Calculated properties

| crystal | case | functional | remark | result |
|---|---|---|---|---|
| amorphous Al2O3 with 7.2 OH per nm² | reaction O-[C6H15Si]* + MoO2Cl2 → O-MoOCl2(O[C6H15Si])* at a full inhibitor layer of butyl(dimethylamino)dimethylsilane (bound by SiMe2(nBu)(NMe2) + H* → SiC6H15* + C2H7N; 2.7 per nm²), 1.11 nm² cell, gas at 10 Pa | transition-state theory on ωB97M-V//r²SCAN+rVV10 | not checked against measurements; a higher saddle may lie on the way; an unconfirmed saddle; one patch of a glass that a learned potential made; the slab has a lower form; with estimated vibrations | Arrhenius E_a of the reaction from the adsorbed state at 400 °C 1.19 eV; log10 of the rate constant from the adsorbed state in s⁻¹ at 400 °C 2.5; log10 k_r (reverse reaction, k_r in s⁻¹) at 400 °C 2.9; log10 of forward reaction events per site per second at 400 °C, disregarding the reverse reaction -7.1 |
| amorphous HfO2 film surface with an areal OH density of 6.7/nm² | reaction O-H* + HfCp2Cl2 → O-Hf(C5H5)2Cl* + HCl (HfCp2Cl2 = dichlorobis(cyclopentadienyl)hafnium) at a full inhibitor layer of bis(dimethylamino)dimethylsilane (bound by SiMe2(NMe2)2 + H* → SiC4H12N* + C2H7N; 1.7 per nm²), less one molecule per cell,, 1.19 nm² periodic slab, gas held at 10 Pa | transition-state theory on r²SCAN+rVV10 | not checked against measurements; from a constrained structure, not a true saddle; one patch of a glass that a learned potential made; with estimated vibrations | Arrhenius E_a of the reaction from the adsorbed state at 250 °C 1.36 eV; log10 of the prefactor of the reaction from the adsorbed state in s⁻¹ at 250 °C 13.4; log10 of the rate constant from the adsorbed state in s⁻¹ at 250 °C 0.3; log10 of the reactive sticking coefficient at 250 °C -5.8 |
| clean (110) surface of tungsten | reaction SiH(NMe2)3 → Si(NMe2)3* + H* (SiH(NMe2)3 = tris(dimethylamino)silane) at a full inhibitor layer of aniline (bound by aniline → C6H6N* + ½ H2; 2.0 per nm²), 1.48 nm² periodic slab, gas held at 10 Pa | transition-state theory on optB88-vdW//r²SCAN+rVV10 | not checked against measurements; its electronic state is in doubt; with estimated vibrations | Arrhenius E_a of the reaction from the adsorbed state at 250 °C 0.70 eV; log10 of the rate constant from the adsorbed state in s⁻¹ at 250 °C 3.6 |
| amorphous SiO2 with 4.1 OH per nm² | reaction O-H* + MoCl5 → O-MoCl4* + HCl at a full inhibitor layer of dichlorodimethylsilane (bound by SiMe2Cl2 + H* → SiC2H6Cl* + HCl; 2.8 per nm²), 1.45 nm² cell, gas at 10 Pa | transition-state theory on optB88-vdW//r²SCAN+rVV10 | not checked against measurements; one patch of a glass that a learned potential made; the slab has a lower form; with estimated vibrations | Arrhenius E_a of the reaction from the adsorbed state at 400 °C 1.20 eV; log10 of the rate constant from the adsorbed state in s⁻¹ at 400 °C 1.8; log10 k_r (reverse reaction, k_r in s⁻¹) at 400 °C 7.0; log10 of the reactive sticking coefficient at 400 °C -10.7 |
| clean (111) surface of copper | reaction toluidine → C7H8N* + H* (by C-H scission; toluidine = p-toluidine), 0.88 nm² periodic slab, gas held at 10 Pa | transition-state theory on r²SCAN+rVV10 | this method missed its lab check on sticking probabilities | Arrhenius E_a of the reaction from the adsorbed state at 250 °C 1.12 eV; log10 of the prefactor of the reaction from the adsorbed state in s⁻¹ at 250 °C 12.8; log10 of the rate constant from the adsorbed state in s⁻¹ at 250 °C 2.0; log10 k_r (reverse reaction, k_r in s⁻¹) at 250 °C 5.9; log10 of the reactive sticking coefficient at 250 °C -4.0 |
| bare Mo(110) | reaction Mo(PhEt)2 → C16H19Mo* + H* (by C-H scission; Mo(PhEt)2 = bis(ethylbenzene)molybdenum) at a full inhibitor layer of butanal (bound by butanal → C4H7O* + ½ H2; 5.9 per nm²), 1.54 nm² cell, gas at 10 Pa | transition-state theory on optB88-vdW//r²SCAN+rVV10 | not checked against measurements; an unconfirmed saddle; with estimated vibrations | Arrhenius E_a of the reaction from the adsorbed state at 250 °C 2.85 eV; log10 of the rate constant from the adsorbed state in s⁻¹ at 250 °C -15.0; log10 k_r (reverse reaction, k_r in s⁻¹) at 250 °C 7.7; log10 of the reactive sticking coefficient at 250 °C -26.2 |
| clean (0001) surface of ruthenium | reaction [C5H6O2]H* + HfCp(NMe2)3 → [C5H6O2]Hf(C5H5)(NMe2)2* + HNMe2 (HfCp(NMe2)3 = (cyclopentadienyl)tris(dimethylamido)hafnium) at a full inhibitor layer of acetylacetone (enol) (bound by Hacac → C5H7O2* + ½ H2; 2.5 per nm²), less one molecule per cell,, 1.57 nm² periodic slab, gas held at 10 Pa | transition-state theory on rev-vdW-DF2//r²SCAN+rVV10 | not checked against measurements; with estimated vibrations | Arrhenius E_a of the reaction from the adsorbed state at 250 °C 0.10 eV; log10 of the rate constant from the adsorbed state in s⁻¹ at 250 °C 7.4; log10 k_r (reverse reaction, k_r in s⁻¹) at 250 °C 8.5; log10 of the reactive sticking coefficient at 250 °C -3.7 |
| amorphous Si3N4 with 4.3 NH2 and 4.3 NH per nm² | reaction N-H* + Hf(MeCp)2Me2 → N-Hf(MeCp)2Me* + CH4 (Hf(MeCp)2Me2 = dimethylbis(methylcyclopentadienyl)hafnium), 2.33 nm² cell, gas at 10 Pa | transition-state theory on optB88-vdW//r²SCAN+rVV10 | r2SCAN+rVV10 missed its lab check on sticking probabilities; its edge-sharing tetrahedra may be unusually reactive; one patch of a glass that a learned potential made; the slab has a lower form | Arrhenius E_a of the reaction from the adsorbed state at 250 °C 0.95 eV; log10 of the rate constant from the adsorbed state in s⁻¹ at 250 °C 1.6; log10 k_r (reverse reaction, k_r in s⁻¹) at 250 °C -12.9; log10 of the reactive sticking coefficient at 250 °C -7.7 |
| hydroxylated monoclinic ZrO2(-111), with 4.5 bridging OH per nm² | reaction [C4H10O3P]H* + HfCl4 → [C4H10O3P]HfCl3* + HCl at a full inhibitor layer of butylphosphonic acid (bound by BuPO3H2 + OH* → PC4H10O3* + H2O; 4.5 per nm²), less one molecule per cell,, 1.33 nm² cell, gas at 10 Pa | transition-state theory on ωB97M-V//r²SCAN+rVV10 | not checked against measurements; an unconfirmed saddle; the reference layer relaxed to a lower form; with estimated vibrations | Arrhenius E_a of the reaction from the adsorbed state at 250 °C 0.55 eV; log10 of the rate constant from the adsorbed state in s⁻¹ at 250 °C 6.9; log10 of the reactive sticking coefficient at 250 °C -5.7 |
| wurtzite CoO(0001) with 5.7 bridging OH per nm² (a model of cobalt's native oxide) | reaction Ru(EtCp)2 → C14H17Ru* + H* (by C-H scission, and then H2O leaves to the gas, taking the surface's OH with it; Ru(EtCp)2 = bis(ethylcyclopentadienyl)ruthenium), 1.40 nm² cell, gas at 10 Pa | transition-state theory on HSE06-D3(BJ)//r²SCAN+rVV10 | r2SCAN+rVV10 missed its lab check on sticking probabilities; an approximate top, which may be no true saddle; other bonds change too | Arrhenius E_a of the reaction from the adsorbed state at 250 °C 0.82 eV; log10 of the rate constant from the adsorbed state in s⁻¹ at 250 °C 4.9; log10 k_r (reverse reaction, k_r in s⁻¹) at 250 °C 8.4; log10 of the reactive sticking coefficient at 250 °C -7.9 |
| bare C54-phase TiSi2(001) | reaction [C4H9O3P]* + Ru(tmm)(CO)3 → [C4H9O3P]Ru(tmm)(CO)2* + CO (Ru(tmm)(CO)3 = tricarbonyl(trimethylenemethane)ruthenium) at a full inhibitor layer of butylphosphonic acid (bound by BuPO3H2 → PC4H10O3* + H*; 3.8 per nm²), 1.57 nm² periodic slab, gas held at 10 Pa | transition-state theory on r²SCAN+rVV10 | not checked against measurements; the slab has a lower form; with estimated vibrations | Arrhenius E_a of the reaction from the adsorbed state at 250 °C 2.21 eV; log10 of the prefactor of the reaction from the adsorbed state in s⁻¹ at 250 °C 11.4; log10 of the rate constant from the adsorbed state in s⁻¹ at 250 °C -9.9; log10 k_r (reverse reaction, k_r in s⁻¹) at 250 °C 10.2; log10 of the reactive sticking coefficient at 250 °C -21.5 |
| silicon (100) surface, 2×1 dimer reconstruction, with one chlorine atom on each dimer atom | reaction Cl* + SiH4 → H* + SiH3Cl, 1.18 nm² periodic slab, gas held at 10 Pa | transition-state theory on HSE06-D3(BJ)//r²SCAN+rVV10 | r2SCAN+rVV10 missed its lab check on sticking probabilities | Arrhenius E_a of the reaction from the adsorbed state at 250 °C 1.50 eV; log10 of the rate constant from the adsorbed state in s⁻¹ at 250 °C -4.0; log10 k_r (reverse reaction, k_r in s⁻¹) at 250 °C -0.3; log10 of the reactive sticking coefficient at 250 °C -16.6 |
| Cu2O(100) surface bearing 5.6 bridging OH groups per nm², representing the native oxide of copper | reaction Ru(cymene)(chd) → Ru(cymene)* + chd (with one of the surface's OH pulled off it and onto the Ru in the product's settled form; Ru(cymene)(chd) = (1,3-cyclohexadiene)(p-cymene)ruthenium), 1.43 nm² periodic slab, gas held at 10 Pa | transition-state theory on r²SCAN+rVV10 | this method missed its lab check on sticking probabilities; a higher saddle may lie on the way; a lower path may exist; crowded by its periodic images; the saddle may be that of another motion; with estimated vibrations | Arrhenius E_a of the reaction from the adsorbed state at 250 °C 2.52 eV; log10 of the prefactor of the reaction from the adsorbed state in s⁻¹ at 250 °C 11.2; log10 of the rate constant from the adsorbed state in s⁻¹ at 250 °C -13.0 |
| clean TiN(100) surface | reaction Ru(tmm)(CO)3 → Ru(tmm)(CO)2* + CO* (Ru(tmm)(CO)3 = tricarbonyl(trimethylenemethane)ruthenium) at a full inhibitor layer of 3-hexyne (bound by hexyne → C6H9* + ½ H2; 2.8 per nm²), 1.78 nm² periodic slab, gas held at 10 Pa | transition-state theory on r²SCAN+rVV10 | not checked against measurements; from a constrained structure, not a true saddle; its electronic state is in doubt; with estimated vibrations | Arrhenius E_a of the reaction from the adsorbed state at 250 °C 1.70 eV; log10 of the prefactor of the reaction from the adsorbed state in s⁻¹ at 250 °C 13.1; log10 of the rate constant from the adsorbed state in s⁻¹ at 250 °C -3.3; log10 k_r (reverse reaction, k_r in s⁻¹) at 250 °C 6.0; log10 of forward reaction events per site per second at 250 °C, disregarding the reverse reaction -12.7 |